Calculated properties

- SnTa2S4Se2 in #12: r²SCAN (remark: doubtful: it includes the strain energy of another functional's geometry) ΔEf -0.8 eV per atom
- La3Ge in #221: r²SCAN ΔEf -0.5 eV per atom
- MgGeTe2 in #166: optB88-vdW min. optical phonon freq. at Γ (imag. as negative) 55.98 1/cm
- Ti3HfC2N2 in #65: r²SCAN DOS within ~0.2 eV of EF 0.315 states/eV per atom
- Ba2Bi3 in #12: r²SCAN DOS within ~0.4 eV of EF 0.405 states/eV per atom, highest zone-center phonon frequency of the computed cell 105.0 1/cm
- SrTiV2O8 in #164, constrained to the SrHfV2O8 lattice: r2SCAN0 computed Eg^dir 4.840 eV
- BaSrPt in #107: WC DOS within ~0.2 eV of EF 0.631 states/eV per atom
- Bi3AsO4F4 in #1: r2SCAN+D3(BJ) volume per atom 17 Å^3/atom
- Ba3Lu2O7 in #139, +2% (110) biaxial strain: MACE-MPA-0 (machine-learned potential) min. optical phonon freq. at Γ (imag. as negative) 35.67 1/cm
- ordered In0.2Ga0.8P in #119, constrained to the InGa4As5 lattice: r²SCAN average nearest-neighbor distance 2.478 Å, average P-site bond length (4 nearest neighbors) 2.494 Å
- Co2AgSn4 in R-3m: r²SCAN min. optical phonon freq. at Γ (imag. as negative) 74.54 1/cm
- Y3InN in #221, +2.25% biaxial (001) strain at constant perpendicular cell length: WC DOS within ~0.2 eV of EF 0.424 states/eV per atom